Computed values

Q: What does r2SCAN give for GaHgCu₃S₄ (Cm)?
A: The energy of formation is -0.36 eV per atom.

Q: What does r2SCAN+rVV10 give for ScTlO₂ (Pmmn)?
A: The energy of formation is -2.66 eV per atom.